HSE06 run on LiAuBr2 [R-3m] finished: calculated bandgap = 3.70 eV